First-principles data

Formula, Symmetry, Functional, Calculated E_gap [eV]
CaScGaC2, P-4m2, GW (G0W0 from PBE), 1.2
SnTa3CGe3, Cm, PBE, 0.0